Calculated properties

Au3 Hf4 K3 Na2 O12 (C2/m, No. 12)
functional: r2SCAN
net magnetic moment: 0.00 μB per atom

Ca2 Hf1 P2 Se1 (P-3m1, No. 164), (01-12) surface plane, slab: large
functional: the study of adsorption in HSE06+D4 (starting from r2SCAN's structures)
adsorption energy of CO by HSE06+D4: -0.85 eV

F30 Ge1 Hf1 Mg4 Sn4 (P1, No. 1)
functional: r2SCAN
volume: 14.1 Å³ per atom

Al1 Ba1 Pt1 (P-6m2, No. 187), (10-13) surface plane
functional: r2SCAN
surface energy: 0.67 J/m²

Ba1 Cl1 F15 Pd7 (R3, No. 146)
functional: r2SCAN
density: 5.96 g/cm³
energy above competing phases: 54 meV/atom
cohesive energy: 3.55 eV/atom

Ni1 Y1 Zn11 (C2/m, No. 12), (111) surface plane, NM calculation
functional: r2SCAN
surface energy: 1.24 J/m²

HgIn4Ge4Si5As6 (Cc)
functional: r2SCAN
electronic permittivity by r2SCAN: 15.12

S2 Te1 Zn3 (Cc, No. 9)
functional: r2SCAN+rVV10
bulk modulus: 69 GPa

Cd2 Se1 Te3 Zn2 (C2, No. 5)
functional: HSE06+D3
theoretical band gap: 1.86 eV

Au2 Ca2 Cl1 O4 Y1 (P-3m1, No. 164)
functional: r2SCAN
bulk modulus: 84 GPa

BaTeSe2 (P-421m), (100) surface
functional: HSE06, as a correction to r2SCAN+rVV10
remark: about 1.3 eV less on a face of like energy
ionisation energy by HSE06: 5.96 eV
electron affinity by HSE06 at the most stable face: 4.11 eV

Al1 Be3 Cu1 O5 (R3m, No. 160), (11-20) surface plane
functional: r2SCAN
ionization potential: 4.60 eV

As1 B2 P1 (P-4m2, No. 115)
functional: HSE06
theoretical band gap: 1.78 eV

Ti4ZnN2 (Cmcm), (023) surface
functional: r2SCAN
work function: 3.63 eV

B4 N4 O2 Ti1 (P3, No. 143)
functional: HSE06
theoretical band gap: 1.86 eV

Mn1 Mo1 N2 (Pbcm, No. 57)
functional: r2SCAN
formation energy: -0.64 eV per atom

Li3PSe4 (Pmn21), (120) surface
functional: r2SCAN
surface energy: 0.23 J/m²

NaHoSnGeTe4 (P2/m)
functional: r2SCAN+rVV10
formation energy: -0.85 eV per atom

Ca2 In1 O2 Sc2 (I4/mmm, No. 139)
functional: r2SCAN
bulk modulus: 82 GPa

O20 S3 Te6 (Pm, No. 6)
functional: HSE06
theoretical band gap: 4.44 eV

Ga1 Te4 Tl3 (I-42m, No. 121)
functional: HSE06
theoretical least direct gap: 0.85 eV
theoretical band gap with spin-orbit coupling: 0.28 eV

Ir3 Os1 Y2 (R-3m, No. 166), (10-11) surface plane
functional: r2SCAN
work function: 2.99 eV

As1 Cu1 Sr1 (P2₁3, No. 198)
functional: r2SCAN
volume: 23.3 Å³ per atom

Al8 Re3 Sc1 (P6/mmm, No. 191), (20-21) surface plane
functional: r2SCAN
work function: 4.10 eV

CsPtAu2Ga4 (P4/mmm)
functional: r2SCAN+rVV10
density: 9.07 g/cm³
energy above competing phases: 88 meV/atom
cohesive energy: 3.68 eV/atom
states at Fermi level: 0.36 per eV per atom

ordered Sr₁.₅Ca₀.₅Pt (C2/m, No. 12)
functional: r2SCAN
bulk modulus: 28 GPa

NiAlIO6 (P42nm)
functional: r2SCAN
largest atomic moment: 1.64 μB
magnetisation: 0.00 T
lead of parallel spins over the best other order: -12 meV per magnetic atom

α-dimagnesium tricarbide
functional: r2SCAN+rVV10
bulk modulus: 98 GPa
observed: Mg2C3 (β, monoclinic, C2/m): bulk modulus 103 GPa

Ag1 Ca2 O6 Re1 (P2₁/c, No. 14)
functional: the study of doping limits (r2SCAN, against HSE06's band edges)
p-type doping limit above the valence-band top: 0.93 eV

OsPt3Sb3As3Te2 (P1)
functional: r2SCAN+rVV10
volume: 20.8 Å³ per atom

Ga1 Lu1 O3 (R-3, No. 148)
functional: HSE06
theoretical band gap: 5.62 eV

As1 Rb1 S6 (Pmn2₁, No. 31)
functional: r2SCAN+rVV10
energy above competing phases: 48 meV/atom